Computed values

Q: What does ωB97X-D3(BJ) give for the gas-phase ligand exchange Rh(Me-amd)(CO)2 + GeH4 → RhH(CO)2 + GeH3N(C(CH3)(NCH3))(CH3) (Me-amd: N,N'-dimethylacetamidinate)?
A: The d(Rh-N) for the reacting bond of reactant 1 is 2.07 angstrom, the Rh–N Mayer bond order in the first reactant (reacting bond) is 0.93, the Hirshfeld partial charge on the Rh atom of the first reactant is 0.22 e, the Ge–H bond length (reacting bond, second reactant) is 1.53 angstrom, the Mayer bond order (MBO) of the reactive Ge–H bond in the second reactant is 0.96 and the Hirshfeld partial charge on the Ge atom of the second reactant is 0.24 e.